Calculated properties

At the HSE06 level, β-Nb2C [P-31m] shows a D(E) averaged from about 0.4 eV below to about 0.4 eV above EF of 0.342 states/eV per atom.
At the HSE06 level, La2Ba2SiGe3 [Cm, No. 8] shows a D(E) averaged from about 0.4 eV below to about 0.4 eV above EF of 0.557 states/eV per atom and a BaLaSi2–BaLaGe2 mixing energy (Cmcm endmembers as reference) of 3.666 meV atom⁻¹.
At the HSE06 level, Sn6CuAu2Ni3 [P-31m, No. 162] shows a D(E) averaged from about 0.4 eV below to about 0.4 eV above EF of 0.334 states/eV per atom.
According to HSE06, Au substituting for Zn (next to 6 Cu, 2 Pd and 4 Zn) in PdCu5Zn6 [C2/m] (1 in 18) has a D(E) averaged from about 0.4 eV below to about 0.4 eV above EF of 0.215 states/eV per atom.
At the HSE06 level, substitutional titanium on the hafnium site (TiHf) (12-fold site) in Hf6GeAs2 [P31m, No. 157] (1 in 18) shows a D(E) averaged from about 0.4 eV below to about 0.4 eV above EF of 0.308 states/eV per atom.
According to mBEEF, a neutral Ir-on-Zr antisite in Zr2Ir3PtSi4 [P-4m2] (40-atom cell) has a D(E) averaged from about 0.4 eV below to about 0.4 eV above EF of 0.396 states/eV per atom.
At the HSE12s level, Mn3Ta2Ge [P6_3/mmc, No. 194] shows a D(E) averaged from about 0.4 eV below to about 0.4 eV above EF of 0.681 states/eV per atom, a spin polarization near EF of 24.22 % and a largest single-site spin moment (m_max) of 3.837 μ_B.
At the r²SCAN level, substitutional germanium on the antimony site (GeSb) in Co3La3Sb [P6_3/m, No. 176] (1 in 4) (remark: doubtful: the cells may differ in a second way, such as a distortion that only some of them made, so their differences needn't come from the stated change) shows a D(E) averaged from about 0.4 eV below to about 0.4 eV above EF of 0.817 states/eV per atom, a spin polarization near EF of -32.04 %, a net magnetic moment of the simulation cell (spin only) of 11.17 μ_B and a largest single-site spin moment (m_max) of 1.688 μ_B.
At the r2SCAN+D3(BJ) level, neutral argon at an interstitial site (Ar_{i}) in AlYSi [I4_1md, No. 109] (30-atom cell) shows a D(E) averaged from about 0.4 eV below to about 0.4 eV above EF of 0.309 states/eV per atom.
According to LDA, substitutional gold on the palladium site (AuPd) (next to 3 Pb and 6 Yb) in PbPdYb [P-62m, No. 189] (11.1% Au) has a D(E) averaged from about 0.4 eV below to about 0.4 eV above EF of 0.498 states/eV per atom.
At the GGA-PBEsol level, Si substituting for Zn in Ti2ZnN [P63/mmc] (1 in 8) shows a D(E) averaged from about 0.4 eV below to about 0.4 eV above EF of 0.492 states/eV per atom.
According to r²SCAN, Ga3InAsSb3 [Cm, No. 8] has a D(E) averaged from about 0.4 eV below to about 0.4 eV above EF of 0.380 states/eV per atom.
At the r²SCAN level, substitutional indium on the tin site (InSn) in Sn2Ni5Pt [I4/mmm, No. 139] (1 in 8) shows a D(E) averaged from about 0.4 eV below to about 0.4 eV above EF of 0.766 states/eV per atom.
According to LDA, a neutral Co-on-Hf antisite in HfMnIr2Co2Al2 [P-4m2] (32-atom cell) has a D(E) averaged from about 0.4 eV below to about 0.4 eV above EF of 0.527 states/eV per atom, a spin polarization near EF of 11.67 %, a net magnetic moment of the simulation cell (spin only) of 22.5 μ_B and a largest single-site spin moment (m_max) of 3.095 μ_B.
At the GGA-PBEsol level, a neutral ruthenium-on-iron antisite (RuFe) in Fe2RuScC [P4/mmm, No. 123] (30-atom cell) (remark: doubtful) shows a D(E) averaged from about 0.4 eV below to about 0.4 eV above EF of 0.938 states/eV per atom, a spin polarization near EF of -23.03 %, a net magnetic moment of the simulation cell (spin only) of 4.28 μ_B and a largest single-site spin moment (m_max) of 1.135 μ_B.
According to r²SCAN, neutral helium at an interstitial site (He_{i}) in NiCoCa2N2 [Pmmm, No. 47] (24-atom cell) (remark: doubtful: the cells may be in different spin or electronic states, so their differences needn't come from the stated change) has a D(E) averaged from about 0.4 eV below to about 0.4 eV above EF of 0.456 states/eV per atom.
According to GGA-PBEsol, a neutral Zr interstitial in HfZr2O [Pnna] (32-atom cell) has a D(E) averaged from about 0.4 eV below to about 0.4 eV above EF of 0.636 states/eV per atom.
At the GAM level, substitutional gold on the iridium site (AuIr) in Ni9Pt2Ir [P4/mmm, No. 123] (1 in 4) shows a D(E) averaged from about 0.4 eV below to about 0.4 eV above EF of 1.355 states/eV per atom, a spin polarization near EF of -67.13 % and a largest single-site spin moment (m_max) of 1.060 μ_B.
According to r2SCAN+D3(BJ), a neutral Ti vacancy (site 1 of 2) in Ti3C2O [C2/m] (36-atom cell) has a D(E) averaged from about 0.4 eV below to about 0.4 eV above EF of 0.280 states/eV per atom.
According to HSE06, a neutral calcium-on-aluminum antisite (CaAl) (site 3 of 3) in Al4Pd3PtCa2 [P-4m2, No. 115] (40-atom cell) has a D(E) averaged from about 0.4 eV below to about 0.4 eV above EF of 0.368 states/eV per atom.
At the r²SCAN level, SnAgY2 [P4/mmm, No. 123] shows a D(E) averaged from about 0.4 eV below to about 0.4 eV above EF of 0.715 states/eV per atom.
According to v2-sregTM, GaIr2Ti [P4/mmm, No. 123] has a D(E) averaged from about 0.4 eV below to about 0.4 eV above EF of 0.502 states/eV per atom.
According to WC, SnSc10SiSe8 [P4/m, No. 83] has a D(E) averaged from about 0.4 eV below to about 0.4 eV above EF of 0.505 states/eV per atom.
According to HSE06, a neutral hafnium-on-aluminum antisite (HfAl) (site 2 of 3) in Al5Rh6Hf [C2/m, No. 12] (36-atom cell) has a D(E) averaged from about 0.4 eV below to about 0.4 eV above EF of 0.318 states/eV per atom.